Computed values

triclinic C12H18O7 (P-1, no. 2) / r²SCAN+rVV10 / electron effective mass along a direction 5° from [100] 2.9 m_e / electron effective mass me* (6° off the b-axis) 6.5 m_e
orthorhombic AgP4N7 (Pmn21, no. 31) / DFT (r2SCAN) / effective electron mass in the a direction 1.0 m_e / electron effective mass along c 1.1 m_e / electron effective mass along b 2.3 m_e
orthorhombic PaBa2KSe5 (Immm, no. 71) / r²SCAN+rVV10 / effective electron mass in the a direction 2.1 m_e / electron effective mass along c 14 m_e / electron effective mass along b 22 m_e
triclinic C14H13BrN2PdS (P-1, no. 2) / r²SCAN+rVV10 / electron effective mass along a direction 2° from [100] 4.2 m_e